crystal  symmetry  method  remark  energy of formation [eV/atom]
IrPt  I41/amd  optPBE-vdW  doubtful: it includes the strain energy of another functional's geometry  0.1
Cd2HfSnO6  P21/c  r2SCAN  -  -2.3
EuIrPt  Imma  PBEsol  -  -0.8
BaLaZrTiN5  I4/mmm  r2SCAN+rVV10  doubtful: it includes the strain energy of another functional's geometry  -1.4
barium disulfide  C2/c  rev-vdW-DF2  doubtful: it includes the strain energy of another functional's geometry  -1.6
Cu2SiTe3  Fdd2  PET-OMat-S+D3(BJ) (machine-learned potential)  -  0.0
IrAl3  Cmcm  PBEsol  -  -0.6
Zr3Ni2PdAl3  P-62m  vdW-DF  doubtful: it includes the strain energy of another functional's geometry  -0.7
NaCd4P3  R-3m  r2SCAN  -  -0.3
TiRh2Si  I4/mmm  MACE-MPA-0 (machine-learned potential)  -  -0.9
TiAg4  I4/m  r2SCAN+SOC  doubtful: it includes the strain energy of another functional's geometry  0.1
Sr4Mn3ReSi4  I-42m  PET-OMat-S (machine-learned potential)  -  -0.3